Calculations on the reaction MoCl* → Mo* + Cl* on Mo(321) precovered with 16.2 Si per nm² (1.11 nm² cell) with harmonic transition-state theory on RPBE//rev-vdW-DF2 (remark: the surface itself rearranges; the layer rearranges into a higher form than its reference, and a lower one may exist) yield a log10(k_rev/s⁻¹) at 300 °C, per site at unit coverages of 9.2.